formula, system, theory, remark, est. post-escape outward K.E. of HfClO2 (recoil energy 28.57 eV) [eV]
"aminated monoclinic HfO2(001), with 3.8 bridging NH2 and 3.8 bridging OH per nm², then modified (NH2 replaced by Cl: 0.9 per nm²)", "recoil ejection of HfCl from the surface, recoil group: whole HfCl, direction: outward normal, Hf-O bonds to surface: 5, depth of group's Hf below highest atom: 2.54 Å, cell: 1.06 nm², temperature: 0 K", r2SCAN molecular dynamics, not checked against measurements, 12.31